Computed values

r2SCAN and r2SCAN+rVV10 predicts that MgCdTe2 (space group Amm2) (remark: signs depend on the cell's orientation) has an electro-optic tensor element r$_{42}$ of 3.53 pm/V, an electro-optic tensor element r$_{51}$ of -2.96 pm/V, an electro-optic tensor element r$_{23}$ of 2.67 pm/V, an electro-optic tensor element r$_{13}$ of -2.15 pm/V and an electro-optic tensor element r$_{33}$ of 0.52 pm/V.
r2SCAN meta-GGA predicts that Al1 Nb1 O4 (space group Pnc2, No. 30) (remark: signs depend on the cell's orientation) has an electro-optic tensor element r$_{33}$ of 5.31 pm/V, an electro-optic tensor element r$_{51}$ of 3.12 pm/V, an electro-optic tensor element r$_{42}$ of 1.84 pm/V, an electro-optic tensor element r$_{13}$ of 1.53 pm/V and an electro-optic tensor element r$_{23}$ of 1.32 pm/V.
r2SCAN meta-GGA gives Cd5 O1 S4 (space group I-4m2, No. 119) (remark: signs depend on the cell's orientation) an electro-optic tensor element r$_{13}$ of 1.33 pm/V and an electro-optic tensor element r$_{51}$ of 1.03 pm/V.
r2SCAN and r2SCAN+rVV10 gives Ag2Al2TeSe3 (space group C2) (remark: signs depend on the cell's orientation) an electro-optic tensor element r$_{61}$ of -1.05 pm/V and an electro-optic tensor element r$_{22}$ of 0.75 pm/V.
r2SCAN meta-GGA predicts that Ga1 In1 S2 Se2 Zn1 (space group P1, No. 1) (remark: signs depend on the cell's orientation) has an electro-optic tensor element r$_{32}$ of -0.35 pm/V, an electro-optic tensor element r$_{51}$ of 0.31 pm/V, an electro-optic tensor element r$_{13}$ of 0.29 pm/V, an electro-optic tensor element r$_{22}$ of -0.28 pm/V, an electro-optic tensor element r$_{12}$ of 0.23 pm/V and an electro-optic tensor element r$_{21}$ of 0.22 pm/V.
r2SCAN and r2SCAN+rVV10 gives In1 S1 Sb1 (space group Cm, No. 8) (remark: signs depend on the cell's orientation) an electro-optic tensor element r$_{33}$ of -6.56 pm/V, an electro-optic tensor element r$_{51}$ of -5.60 pm/V, an electro-optic tensor element r$_{42}$ of -2.80 pm/V, an electro-optic tensor element r$_{21}$ of -2.59 pm/V, an electro-optic tensor element r$_{13}$ of -2.04 pm/V and an electro-optic tensor element r$_{23}$ of -1.79 pm/V.
r2SCAN meta-GGA predicts that Li3 S3 Sb1 (space group Pna2$_1$, No. 33) (remark: signs depend on the cell's orientation) has an electro-optic tensor element r$_{33}$ of -1.97 pm/V, an electro-optic tensor element r$_{42}$ of -0.65 pm/V, an electro-optic tensor element r$_{13}$ of 0.43 pm/V, an electro-optic tensor element r$_{23}$ of -0.41 pm/V and an electro-optic tensor element r$_{51}$ of 0.31 pm/V.
r2SCAN meta-GGA gives Al9 B1 O19 Si2 (space group Cm, No. 8) (remark: signs depend on the cell's orientation) an electro-optic tensor element r$_{11}$ of -0.42 pm/V, an electro-optic tensor element r$_{33}$ of -0.39 pm/V, an electro-optic tensor element r$_{31}$ of -0.19 pm/V, an electro-optic tensor element r$_{62}$ of -0.18 pm/V, an electro-optic tensor element r$_{42}$ of -0.16 pm/V and an electro-optic tensor element r$_{13}$ of -0.15 pm/V.
r2SCAN and r2SCAN+rVV10 predicts that As12 Sn3 Sr14 (space group R3, No. 146) (remark: signs depend on the cell's orientation) has an electro-optic tensor element r$_{33}$ of -1.90 pm/V, an electro-optic tensor element r$_{51}$ of 1.65 pm/V, an electro-optic tensor element r$_{22}$ of 1.28 pm/V, an electro-optic tensor element r$_{13}$ of 1.18 pm/V, an electro-optic tensor element r$_{11}$ of 0.62 pm/V and an electro-optic tensor element r$_{41}$ of -0.42 pm/V.
r2SCAN and r2SCAN+rVV10 gives Mg5 S1 Te4 (space group P3m1, No. 156) (remark: signs depend on the cell's orientation) an electro-optic tensor element r$_{33}$ of -0.94 pm/V, an electro-optic tensor element r$_{13}$ of -0.56 pm/V, an electro-optic tensor element r$_{51}$ of -0.34 pm/V and an electro-optic tensor element r$_{22}$ of 0.07 pm/V.
r2SCAN and r2SCAN+rVV10 predicts that Cd2ZnTe3 (space group Cc) (remark: signs depend on the cell's orientation) has an electro-optic tensor element r$_{33}$ of -5.63 pm/V, an electro-optic tensor element r$_{11}$ of 4.03 pm/V, an electro-optic tensor element r$_{21}$ of -3.99 pm/V, an electro-optic tensor element r$_{62}$ of -3.98 pm/V, an electro-optic tensor element r$_{23}$ of 2.86 pm/V and an electro-optic tensor element r$_{42}$ of 2.84 pm/V.
r2SCAN meta-GGA predicts that wurtzite-derived Zn$_3$WN$_4$ (remark: signs depend on the cell's orientation) has an electro-optic tensor element r$_{33}$ of 1.83 pm/V, an electro-optic tensor element r$_{51}$ of -1.64 pm/V, an electro-optic tensor element r$_{13}$ of -1.55 pm/V, an electro-optic tensor element r$_{23}$ of -1.41 pm/V and an electro-optic tensor element r$_{42}$ of -1.34 pm/V.
r2SCAN meta-GGA gives Ca1 O7 Ti2 Zn2 (space group Imm2, No. 44) (remark: signs depend on the cell's orientation) an electro-optic tensor element r$_{51}$ of 8.07 pm/V, an electro-optic tensor element r$_{42}$ of 6.60 pm/V, an electro-optic tensor element r$_{13}$ of 4.33 pm/V, an electro-optic tensor element r$_{23}$ of 4.19 pm/V and an electro-optic tensor element r$_{33}$ of 0.00 pm/V.
r2SCAN and r2SCAN+rVV10 gives C$_2$H$_9$Ag$_2$N$_2$S$_3$Sb (space group Pc, No. 7) (remark: signs depend on the cell's orientation) an electro-optic tensor element r$_{11}$ of 3.16 pm/V, an electro-optic tensor element r$_{31}$ of 2.54 pm/V, an electro-optic tensor element r$_{53}$ of 1.67 pm/V, an electro-optic tensor element r$_{62}$ of -0.48 pm/V, an electro-optic tensor element r$_{13}$ of 0.39 pm/V and an electro-optic tensor element r$_{51}$ of -0.37 pm/V.
r2SCAN and r2SCAN+rVV10 gives F2 Mo1 O2 (space group Pmc2$_1$, No. 26) (remark: signs depend on the cell's orientation) an electro-optic tensor element r$_{33}$ of 16.4 pm/V, an electro-optic tensor element r$_{13}$ of 1.74 pm/V, an electro-optic tensor element r$_{23}$ of -0.78 pm/V, an electro-optic tensor element r$_{51}$ of 0.58 pm/V and an electro-optic tensor element r$_{42}$ of -0.04 pm/V.
r2SCAN and r2SCAN+rVV10 gives Ag1 Ho1 Te2 (space group P-42$_1$m, No. 113) (remark: signs depend on the cell's orientation) an electro-optic tensor element r$_{41}$ of 1.16 pm/V and an electro-optic tensor element r$_{63}$ of 0.27 pm/V.
r2SCAN meta-GGA predicts that Ba2 O5 Te1 (space group C2, No. 5) (remark: signs depend on the cell's orientation) has an electro-optic tensor element r$_{61}$ of -0.37 pm/V and an electro-optic tensor element r$_{12}$ of -0.22 pm/V.
r2SCAN meta-GGA predicts that Cd1 Cu2 S3 Se1 Si1 (space group Cm, No. 8) (remark: signs depend on the cell's orientation) has an electro-optic tensor element r$_{51}$ of -1.83 pm/V, an electro-optic tensor element r$_{13}$ of -1.44 pm/V, an electro-optic tensor element r$_{42}$ of 1.31 pm/V, an electro-optic tensor element r$_{23}$ of 0.78 pm/V, an electro-optic tensor element r$_{11}$ of -0.50 pm/V and an electro-optic tensor element r$_{33}$ of -0.42 pm/V.
r2SCAN and r2SCAN+rVV10 gives In2 Se1 Te2 (space group Cc, No. 9) (remark: signs depend on the cell's orientation) an electro-optic tensor element r$_{51}$ of 2.35 pm/V, an electro-optic tensor element r$_{42}$ of 2.26 pm/V, an electro-optic tensor element r$_{31}$ of 1.88 pm/V and an electro-optic tensor element r$_{53}$ of 1.03 pm/V.
r2SCAN meta-GGA predicts that MgPtO3 (space group R3c) (remark: signs depend on the cell's orientation) has an electro-optic tensor element r$_{33}$ of -1.84 pm/V, an electro-optic tensor element r$_{22}$ of 1.27 pm/V, an electro-optic tensor element r$_{51}$ of 0.61 pm/V and an electro-optic tensor element r$_{13}$ of -0.05 pm/V.
r2SCAN meta-GGA predicts that Na$_3$VO$_4$·3H$_2$O (space group R3, No. 146) (remark: signs depend on the cell's orientation) has an electro-optic tensor element r$_{22}$ of -2.76 pm/V, an electro-optic tensor element r$_{33}$ of -2.50 pm/V, an electro-optic tensor element r$_{11}$ of -1.55 pm/V, an electro-optic tensor element r$_{51}$ of 0.42 pm/V, an electro-optic tensor element r$_{41}$ of 0.38 pm/V and an electro-optic tensor element r$_{13}$ of 0.27 pm/V.
r2SCAN meta-GGA gives kuksite (Pb$_3$Zn$_3$(TeO$_6$)(PO$_4$)$_2$) (remark: signs depend on the cell's orientation) an electro-optic tensor element r$_{11}$ of 8.59 pm/V and an electro-optic tensor element r$_{41}$ of 0.76 pm/V.
r2SCAN meta-GGA gives Pr4NS3Cl3 (space group P63mc) (remark: signs depend on the cell's orientation) an electro-optic tensor element r$_{33}$ of -4.56 pm/V, an electro-optic tensor element r$_{13}$ of 0.77 pm/V and an electro-optic tensor element r$_{51}$ of 0.22 pm/V.
r2SCAN meta-GGA gives Ga1 O1 P1 Sr1 (space group P6$_3$mc, No. 186) (remark: signs depend on the cell's orientation) an electro-optic tensor element r$_{33}$ of 2.12 pm/V, an electro-optic tensor element r$_{51}$ of 0.72 pm/V and an electro-optic tensor element r$_{13}$ of 0.70 pm/V.